{"formula": "beta-MgCl₂", "xc": "HSE06@PBE", "calculated band gap [eV]": 6.94, "measured": "MgCl2 (R-3m): band gap 9.2 eV"}
{"formula": "HfZrTiN3", "sg": "P3m1", "case": "neutral Zr vacancy, 24-atom cell", "xc": "PBE", "average displacement of first-nearest-neighbor atoms away from the defect site [Å]": 0.057, "displacement d_max of the most displaced host atom [Å]": 0.117}